Calculated properties

- ordered Ba0.5Sr0.5Ti0.5Zr0.5O3 (F-43m), -2.4% biaxial strain parallel to (001): HSE06 computed direct band gap 3.954 eV
- CoNi2PtSi4 (Pm): PBEsol average nearest-neighbor distance at the 10-coordinate Co site 2.455 Å
- Si5Sn (P3m1), -0.5% biaxial strain parallel to (0001): GFN1-xTB (tight binding) lowest zone-center optical phonon frequency (negative if imaginary) 51.27 cm^-1
- BiIn3Se3Te3, sheet: WC (remark: doubtful) E_vac − E_VBM 5.48 eV
- HfNbO6Sn2 (Fm-3m): PBE computed VBM–CBM gap 0.00 eV
- ordered Hf1.5Zr0.5Mo0.5W0.5N3 (R3), +1.2% biaxial strain parallel to (0001): PBEsol atomic volume 11.3 Å³ per atom
- ordered In0.5Ga0.25Al0.25P (R3m), P = 3 GPa: CHGNet 0.3.0 (machine-learned potential) atomic volume 22.2 Å³ per atom
- Si4Ta3Zr (Pm), shear strain of +5.4% between the [001] and [010] directions: PBEsol computed VBM–CBM gap 0.00 eV
- CsCu2Br3 (Cmcm): AM05 electron effective mass 0.34 m_0
- ordered PbS0.75Se0.25 (Cmmm), +3% biaxial strain parallel to (001): PBE atomic volume 28.9 Å³ per atom
- LaNbO4 (lanthanum niobate) (P-4m2), lattice parameters set to YNbO4 values: PBE electron effective mass 0.81 m_0
- C2Cr2TiW (P4mm), uniaxial strain ∥ [110]: +0.75%: LDA electronic density of states near the Fermi level (within about 0.2 eV) 0.607 states/eV per atom